1. LiHCO₃ (#5): DFT (r2SCAN) net magnetic moment μ 0.00 μB per atom
2. NiPtSn₂ (#187): DFT (r2SCAN) theoretical density 10.95 g/cc, formation energy with respect to competing phases 12 meV atom⁻¹, cohesion energy 4.63 eV/atom, Fermi-level density of states 0.42 per eV per atom